[PBEsol on HSE06 geometries] a-SiO2-coated a-InGaZnO4 (model structure 2), Ga vacancy with added H (charge -2; 1.1 Å into the amorphous InGaZnO4 from the interface; nearest its centre are O at 0.6 Å, H at 1.3 Å and In at 1.8 Å) in a stack (remark: atoms' shifts narrowly missed their lab check; one small model of the interface; includes a wider rearrangement of the stack; atoms move off their sites): initial-state Zn 2p BE with the defect minus that without it, for one atom 3.6 Å from the defect center = -0.09 eV, initial-state Si 2p BE with the defect minus that without it, for one atom 3.6 Å from the defect center = -1.03 eV, initial-state Ga 2p BE with the defect minus that without it, for one atom 3.7 Å from the defect center = -0.56 eV, initial-state O 1s BE with the defect minus that without it, for one atom 3.9 Å from the defect center = 0.08 eV, initial-state O 1s BE with the defect minus that without it, for one atom 4.1 Å from the defect center = -0.60 eV